Computed values

transition-state theory on rev-vdW-DF2//r²SCAN+rVV10 gives MoF6 adsorbed on a full inhibitor layer of (dimethylamino)trimethylsilane (bound by SiMe3(NMe2) + H* → SiC3H9* + C2H7N; 2.7 per nm²), less one molecule per cell, on non-crystalline Al2O3 with 7.2 surface OH groups per square nanometer (1.11 nm² cell) (remark: not checked against measurements; one patch of a glass that a learned potential made; the slab has a lower form; with estimated vibrations) an Arrhenius activation energy E_a,des for desorption of the intact molecule, T = 400 °C of 0.68 eV, a log10 of the rate coefficient for molecular desorption in s⁻¹ at 250 °C of 11.3 and a log10 of the rate coefficient for molecular desorption in s⁻¹ at 400 °C of 12.7.
transition-state theory on HSE06-D3(BJ)//r²SCAN+rVV10 gives dicarbonyl(cyclopentadienyl)cobalt adsorbed on amorphous Si3N4 surface with 4.3 NH2 nm⁻² and 4.3 NH nm⁻² (1.16 nm² cell) (remark: not checked against measurements; one patch of a glass that a learned potential made; the slab has a lower form) an Arrhenius activation energy E_a,des for desorption of the intact molecule, T = 250 °C of 0.70 eV, a log10 of the rate coefficient for molecular desorption in s⁻¹ at 150 °C of 8.6, a log10 of the rate coefficient for molecular desorption in s⁻¹ at 250 °C of 10.3, a log10 of the rate coefficient for molecular desorption in s⁻¹ at 350 °C of 11.3 and a log10 of the rate coefficient for molecular desorption in s⁻¹ at 450 °C of 12.1.
transition-state theory on optB88-vdW//r²SCAN+rVV10 predicts that (dimethylamino)dimethyl(octyl)silane adsorbed on methylated a-SiO2 slab modeling SiOCH, bearing 2.8 Si-CH3 groups and 1.4 OH groups per nm² (2.90 nm² cell) (remark: not checked against measurements; one patch of a glass that a learned potential made; the slab may have a lower form) has an Arrhenius activation energy E_a,des for desorption of the intact molecule, T = 250 °C of 1.31 eV, a log10 of the rate coefficient for molecular desorption in s⁻¹ at 150 °C of 5.3, a log10 of the rate coefficient for molecular desorption in s⁻¹ at 250 °C of 8.3, a log10 of the rate coefficient for molecular desorption in s⁻¹ at 350 °C of 10.3 and a log10 of the rate coefficient for molecular desorption in s⁻¹ at 450 °C of 11.7.
transition-state theory on optB88-vdW//r²SCAN+rVV10 predicts that tricarbonyl(trimethylenemethane)ruthenium adsorbed on a full inhibitor layer of trimethoxy(propyl)silane (bound by Si(nPr)(OMe)3 + H* → SiC5H13O2* + CH4O; 1.6 per nm²), less one molecule per cell, on non-crystalline Ta2O5 with 4.7 surface OH groups per square nanometer (1.27 nm² cell) (remark: not checked against measurements; one patch of a glass that a learned potential made; the slab has a lower form; with estimated vibrations) has an Arrhenius activation energy E_a,des for desorption of the intact molecule, T = 250 °C of 0.70 eV, a log10 of the rate coefficient for molecular desorption in s⁻¹ at 150 °C of 9.2, a log10 of the rate coefficient for molecular desorption in s⁻¹ at 250 °C of 10.8 and a log10 of the rate coefficient for molecular desorption in s⁻¹ at 350 °C of 11.9.
transition-state theory on optB88-vdW//r²SCAN+rVV10 gives TiI4 adsorbed on TiN(100) (clean surface) (1.16 nm² cell) (remark: not checked against measurements) an Arrhenius activation energy E_a,des for desorption of the intact molecule, T = 250 °C of 3.90 eV, a log10 of the rate coefficient for molecular desorption in s⁻¹ at 150 °C of -28.0, a log10 of the rate coefficient for molecular desorption in s⁻¹ at 250 °C of -19.1, a log10 of the rate coefficient for molecular desorption in s⁻¹ at 350 °C of -13.1 and a log10 of the rate coefficient for molecular desorption in s⁻¹ at 450 °C of -8.8.
transition-state theory on r²SCAN+rVV10 gives bis(diethylamino)silane adsorbed on a full inhibitor layer of aniline (bound by aniline → C6H6N* + ½ H2; 2.0 per nm²), less one molecule per cell, on bare W(110) (1.48 nm² cell) (remark: not checked against measurements; with estimated vibrations) an Arrhenius activation energy E_a,des for desorption of the intact molecule, T = 250 °C of 4.12 eV, a log10 of the prefactor of molecular desorption in s⁻¹ at 250 °C of 20.5, a log10 of the rate coefficient for molecular desorption in s⁻¹ at 150 °C of -28.7, a log10 of the rate coefficient for molecular desorption in s⁻¹ at 250 °C of -19.3 and a log10 of the rate coefficient for molecular desorption in s⁻¹ at 350 °C of -12.9.
transition-state theory on optB88-vdW//r²SCAN+rVV10 predicts that bis(acetylacetonato)dicarbonylruthenium adsorbed on clean Ru(0001) (1.57 nm² cell) (remark: not checked against measurements; the adsorbed molecule has a nearly broken bond) has an Arrhenius activation energy E_a,des for desorption of the intact molecule, T = 250 °C of 3.44 eV, a log10 of the rate coefficient for molecular desorption in s⁻¹ at 150 °C of -20.1, a log10 of the rate coefficient for molecular desorption in s⁻¹ at 250 °C of -12.2, a log10 of the rate coefficient for molecular desorption in s⁻¹ at 350 °C of -6.9 and a log10 of the rate coefficient for molecular desorption in s⁻¹ at 450 °C of -3.2.
transition-state theory on rev-vdW-DF2//r²SCAN+rVV10 predicts that HfCl4 adsorbed on a full inhibitor layer of butanethiol (bound by BuSH + OH* → C4H9S* + H2O; 2.7 per nm²) on non-crystalline TiO2 with 4.1 surface OH groups per square nanometer (1.46 nm² cell) (remark: not checked against measurements; one patch of a glass that a learned potential made; with estimated vibrations) has an Arrhenius activation energy E_a,des for desorption of the intact molecule, T = 250 °C of 1.67 eV, a log10 of the rate coefficient for molecular desorption in s⁻¹ at 150 °C of -2.0, a log10 of the rate coefficient for molecular desorption in s⁻¹ at 250 °C of 1.8 and a log10 of the rate coefficient for molecular desorption in s⁻¹ at 350 °C of 4.3.
transition-state theory on r²SCAN+rVV10 gives bis(ethylcyclopentadienyl)ruthenium adsorbed on a full inhibitor layer of pivalic acid (bound by tBuCOOH → C5H9O2* + ½ H2; 3.4 per nm²), less one molecule per cell, on clean Cu(111) (1.48 nm² cell) (remark: not checked against measurements; the inhibitors move aside, over an unknown barrier; with estimated vibrations) an Arrhenius activation energy E_a,des for desorption of the intact molecule, T = 250 °C of 0.71 eV, a log10 of the prefactor of molecular desorption in s⁻¹ at 250 °C of 18.2, a log10 of the rate coefficient for molecular desorption in s⁻¹ at 150 °C of 9.8, a log10 of the rate coefficient for molecular desorption in s⁻¹ at 250 °C of 11.4 and a log10 of the rate coefficient for molecular desorption in s⁻¹ at 350 °C of 12.5.
transition-state theory on rev-vdW-DF2//r²SCAN+rVV10 predicts that (dimethylamino)trimethylsilane adsorbed on aminated m-HfO2(001) with 3.8 bridging NH2/nm² and 3.8 bridging OH/nm² (1.06 nm² cell) (remark: not checked against measurements; the slab has a lower form) has an Arrhenius activation energy E_a,des for desorption of the intact molecule, T = 250 °C of 0.49 eV, a log10 of the rate coefficient for molecular desorption in s⁻¹ at 150 °C of 11.5 and a log10 of the rate coefficient for molecular desorption in s⁻¹ at 250 °C of 12.7.
transition-state theory on HSE06-D3(BJ)//r²SCAN+rVV10 gives HfCl4 adsorbed on Cu2O(100) with 5.6 bridging OH per nm² (a model of copper's native oxide) (1.43 nm² cell) (remark: not checked against measurements) an Arrhenius activation energy E_a,des for desorption of the intact molecule, T = 250 °C of 1.81 eV, a log10 of the rate coefficient for molecular desorption in s⁻¹ at 150 °C of -4.5, a log10 of the rate coefficient for molecular desorption in s⁻¹ at 250 °C of -0.3, a log10 of the rate coefficient for molecular desorption in s⁻¹ at 350 °C of 2.5 and a log10 of the rate coefficient for molecular desorption in s⁻¹ at 450 °C of 4.5.
transition-state theory on r²SCAN+rVV10 gives tricarbonyl(cycloheptatriene)molybdenum adsorbed on a full inhibitor layer of pyridine (bound by pyridine → C5H4N* + ½ H2; 4.6 per nm²), less one molecule per cell, on clean Mo(110) (1.54 nm² cell) (remark: not checked against measurements; with estimated vibrations) an Arrhenius activation energy E_a,des for desorption of the intact molecule, T = 250 °C of 0.73 eV, a log10 of the prefactor of molecular desorption in s⁻¹ at 250 °C of 17.9, a log10 of the rate coefficient for molecular desorption in s⁻¹ at 150 °C of 9.2, a log10 of the rate coefficient for molecular desorption in s⁻¹ at 250 °C of 10.9 and a log10 of the rate coefficient for molecular desorption in s⁻¹ at 350 °C of 12.0.